First-principles data

[PBE+D3(BJ)] Bi2Te3-type In2Te3 in R-3m: a-axis lattice constant = 4.286 Å, c = 28.27 Å; vs experiment: a = 4.27, c = 29.65 Å (tetradymite type, high-pressure phase)
[PET-OMat-S (machine-learned potential)] WMoS3Se in P3m1, Ta(Mo) defect, sublattice concentration 1/4 (remark: doubtful: it includes the strain energy of another functional's geometry): ΔE_sub = -0.59 eV
[HSE06@PBE] ZrGeO4 in I4_1/a: computed bandgap energy = 5.98 eV
[DFT (PBEsol)] Zn2STe in R3m, neutral Zn(Te) defect, 28-atom supercell: computed widest band gap in the vicinity of the Fermi level = 0.424 eV, computed energy gap between occupied and unoccupied states = 0.424 eV; vs experiment: undoped ZnS0.5Te0.5 (alloy): band gap 2.36 eV